DFT results

Compound  System  Functional  Remark  Average high-frequency dielectric constant ε∞
Ba+Nb co-substituted HfO₂ with the tetragonal P42/nmc structure (cation-site fractions: 3.12% Ba, 6.25% Nb)  stress-free, one quasi-random Hf29Nb2BaO64 cell  r2SCAN+rVV10  not checked against measurements; the tetragonal cell is distorted, and is tetragonal only on average  4.86
monoclinic (P21/c) HfO2 with Si on 12.5% of the cation sites, with the dopants filling adjacent cation planes in turn, normal to the polar phase's a axis  stress-free, Hf28Si4O64 cell  DFT-LDA  not checked against measurements  4.83
orthorhombic Pca2_1 Hf₀.₅Zr₀.₅O₂ with Al and Ce on 6.25% and 3.12% of the cation sites and compensating V_O on 1.56% of the O sites  stress-free, one quasi-random Zr15Hf14Al2CeO63 cell  GGA-PBEsol  not checked against measurements  5.34
polar Pca2₁ phase of ZrO₂ with 6.25 cat.% C  stress-free, one quasi-random Zr30C2O64 cell  r2SCAN meta-GGA  not checked against measurements  4.87
tetragonal (P42/nmc) HfO₂ co-doped with La on 6.25% and Sc on 6.25% of the cation sites, with compensating vacancies on 3.12% of the O sites  stress-free, one quasi-random Hf28La2Sc2O62 cell  r2SCAN+rVV10  not checked against measurements; the tetragonal cell is distorted, and is tetragonal only on average  4.71
polar orthorhombic (Pca21) Hf0.5Zr0.5O2 with Y on 12.5% of the cation sites and Ta on 12.5% of the cation sites  stress-free, one quasi-random Hf12Zr12Y4Ta4O64 cell  HSE06 hybrid DFT  not checked against measurements  4.55
t-ZrO₂:La (P42/nmc) with 6.25% La on the cation sublattice and 1.56% charge-compensating V_O on the O sublattice  clamped to the polar phase's (111) plane at -1% biaxial strain, in its own lowest orientation, one quasi-random Zr30La2O63 cell  r2SCAN+rVV10  not checked against measurements  5.04
monoclinic (P21/c) Hf0.5Zr0.5O2 with Ga on 12.5% of the cation sites and Nb on 12.5% of the cation sites  stress-free, one quasi-random Hf12Zr12Ga4Nb4O64 cell  DFT-LDA  not checked against measurements  5.34
tetragonal (P42/nmc) ZrO2 with Pb on 9.38% of the cation sites and compensating vacancies on 4.69% of the O sites  stress-free, one quasi-random Zr29Pb3O61 cell  DFT-LDA  not checked against measurements; the tetragonal cell is distorted, and is tetragonal only on average  5.71
monoclinic (P21/c) Hf0.5Zr0.5O2 with Ce on 12.5% of the cation sites  stress-free, one quasi-random Hf14Zr14Ce4O64 cell  HSE06 hybrid DFT  not checked against measurements  4.51
polar orthorhombic (Pca21) HfO2 with Fe on 12.5% of the cation sites and compensating vacancies on 3.12% of the O sites  stress-free, one quasi-random Hf28Fe4O62 cell  r2SCAN+rVV10  not checked against measurements  4.89
orthorhombic Pca2_1 ZrO₂ with Ga and Sc on 6.25% and 6.25% of the cation sites and compensating V_O on 3.12% of the O sites  stress-free, one quasi-random Zr28Ga2Sc2O62 cell  DFT-LDA  not checked against measurements; the polar phase is strongly distorted  5.34
polar orthorhombic (Pca21) ZrO2 with Sn on 6.25% of the cation sites  stress-free, one quasi-random Zr30Sn2O64 cell  HSE06 hybrid DFT  not checked against measurements  4.65
polar orthorhombic (Pca21) ZrO2 with Tm on 18.8% of the cation sites and compensating vacancies on 4.69% of the O sites  stress-free, one quasi-random Zr26Tm6O61 cell  GGA-PBEsol  not checked against measurements; the polar phase is strongly distorted  5.24
polar Pca2₁ phase of HfO₂ with 6.25 cat.% Si  stress-free, one quasi-random Hf30Si2O64 cell  r2SCAN+rVV10  not checked against measurements  4.64
tetragonal (P42/nmc) Hf0.5Zr0.5O2 with Si on 6.25% of the cation sites  clamped to the polar phase's (111) plane at 0% biaxial strain, in its own lowest orientation, one quasi-random Hf15Zr15Si2O64 cell  DFT-LDA  not checked against measurements; the tetragonal cell is distorted, and is tetragonal only on average  5.21
P21/c monoclinic phase of Hf₀.₅Zr₀.₅O₂ with Y dopants at 12.5% of cation sites and charge-neutralizing O vacancies at 3.12% of sites  stress-free, one quasi-random Hf14Zr14Y4O62 cell  DFT-LDA  not checked against measurements  4.97
t-Hf₀.₅Zr₀.₅O₂:In (P42/nmc) with 12.5% In on the cation sublattice and 3.12% charge-compensating V_O on the O sublattice  stress-free, one quasi-random Hf14Zr14In4O62 cell  HSE06 hybrid DFT  not checked against measurements; the tetragonal cell is distorted, and is tetragonal only on average; the cell is held, and may deform if free  4.48
t-HfO₂:Ga (P42/nmc) with 18.8% Ga on the cation sublattice and 4.69% charge-compensating V_O on the O sublattice  stress-free, one quasi-random Hf26Ga6O61 cell  r2SCAN+rVV10  not checked against measurements; the tetragonal cell is distorted, and is tetragonal only on average  4.51
P21/c monoclinic phase of HfO₂ with Lu dopants at 6.25% of cation sites and charge-neutralizing O vacancies at 1.56% of sites  stress-free, one quasi-random Hf30Lu2O63 cell  DFT-LDA  not checked against measurements  4.92
In,Ta-codoped polar orthorhombic ZrO₂ (Pca2₁) with 3.12% In and 3.12% Ta on the cation sites  stress-free, one quasi-random Zr30InTaO64 cell  DFT-LDA  not checked against measurements  5.51
cerium-doped tetragonal-phase HfO₂ (P42/nmc), doping level 12.5% of cation sites  clamped to the polar phase's (001) plane at +2% biaxial strain, in its own lowest orientation, one quasi-random Hf28Ce4O64 cell  r2SCAN meta-GGA  not checked against measurements; the tetragonal cell is distorted, and is tetragonal only on average  4.77
tetragonal (P42/nmc) Hf0.5Zr0.5O2 with Ga on 12.5% of the cation sites and compensating vacancies on 3.12% of the O sites  clamped to the polar phase's (001) plane at +2% biaxial strain, in its own lowest orientation, one quasi-random Hf14Zr14Ga4O62 cell  r2SCAN meta-GGA  not checked against measurements; the tetragonal cell is distorted, and is tetragonal only on average  4.63
polar Pca2₁ phase of ZrO₂ with 6.25 cat.% Si  stress-free, one quasi-random Zr30Si2O64 cell  r2SCAN+rVV10  not checked against measurements  4.92
La+Ta co-substituted Hf₀.₅Zr₀.₅O₂ with the tetragonal P42/nmc structure (cation-site fractions: 6.25% La, 6.25% Ta)  clamped to the polar phase's (001) plane at -2% biaxial strain, in its own lowest orientation, one quasi-random Hf14Zr14La2Ta2O64 cell  DFT-LDA  not checked against measurements  5.42
polar orthorhombic (Pca21) Hf0.5Zr0.5O2 with Sc on 6.25% of the cation sites and Ta on 6.25% of the cation sites  stress-free, one quasi-random Hf14Zr14Sc2Ta2O64 cell  DFT-LDA  not checked against measurements  5.39
tetragonal (P42/nmc) Hf0.5Zr0.5O2 with Al on 6.25% of the cation sites and compensating vacancies on 1.56% of the O sites  clamped to the polar phase's (001) plane at -2% biaxial strain, in its own lowest orientation, one quasi-random Hf15Zr15Al2O63 cell  r2SCAN+rVV10  not checked against measurements  4.84
tetragonal polymorph of Hf₀.₂₅Zr₀.₇₅O₂ (P42/nmc)  stress-free, one quasi-random Zr24Hf8O64 cell  DFT-LDA  not checked against measurements  5.50
N-doped monoclinic ZrO₂ (P21/c) with N on 3.12% of anion sites and charge-compensating vacancies on 1.56% of O sites  stress-free, Zr32O61N2 cell  GGA-PBEsol  not checked against measurements  5.39
polar orthorhombic (Pca21) ZrO2 with Ca on 6.25% of the cation sites and compensating vacancies on 3.12% of the O sites  stress-free, one quasi-random Zr30Ca2O62 cell  HSE06 hybrid DFT  not checked against measurements; the polar phase is strongly distorted  4.57
polar orthorhombic (Pca21) ZrO₂ with Sm on 6.25% of the cation sites and compensating vacancies on 1.56% of the O sites  stress-free, one quasi-random Zr30Sm2O63 cell  r2SCAN meta-GGA  not checked against measurements  4.97
tetragonal polymorph of HfO₂ (P42/nmc)  stress-free  r2SCAN+rVV10  not checked against measurements  4.77